Computed values

Task: estimate the DFT-PBEsol result for the (100) facet of NiIrSi₂ [Pmn2₁, No. 31] (6.9 Å thick).
Answer: surface energy 2.30 J m⁻²

Task: estimate the PET-MAD-S 1.6 (machine-learned potential) result for SnGe₄Si [P3m1, No. 156].
Answer: cell volume per atom 24.4 Å³ per atom

Q: What does MACE-MPA-0+D3(BJ) (machine-learned potential) give for ordered TiNiSi₀.₅Ge₀.₅ [P4̄m2, No. 115]?
A: The cell volume per atom is 14.2 Å³ per atom.

Task: estimate the PBE0 result for the point defect Co_Fe in ε-FeSi [P2₁3, No. 198] (dopant: Co, 25%) (remark: doubtful: the moment doesn't fit the electron count, so bands are partly filled on this k-mesh).
Answer: theoretical HOMO-LUMO energy gap ΔEHL 0.000 eV, total spin magnetic moment of the cell 3.667 Bohr magnetons and largest local spin magnetic moment μ_spin 1.565 Bohr magnetons